CCSD(T)//ωB97X-D3(BJ) predicts that the gas-phase dissociation C5Me5H → C5Me5 + H (parent molecule: pentamethylcyclopentadiene) (remark: not checked against measurements) has a BDE at 0 K of 3.38 eV.